DFT results

formula	space group	method	result
trigonal MnTlLiCl6	P312, no. 149	r2SCAN+U+rVV10 shifted to the HSE06 gap	RI (long-wavelength limit) 2.08; high-frequency dielectric constant 4.32; index of refraction at 589 nm 2.37; zero-frequency electronic birefringence Δn(0) 0.001; birefringence at 589 nm 0.060; direct-transition absorption onset at α = 1 × 10⁴ cm⁻¹ 2.16 eV
rhombohedral Mn2AgCsI8	R-3, no. 148	r2SCAN+U+rVV10	electric field gradient Vzz at Cs 1.68 ×10²¹ V/m²; (Vxx − Vyy)/Vzz at the Cs site 0.00; magnitude of e²qQ/h at the Cs site 0.140 MHz; max. NQR freq. (Cs) 0.030 MHz; electric field gradient Vzz at Ag -0.61 ×10²¹ V/m²; (Vxx − Vyy)/Vzz at the Ag site 0.00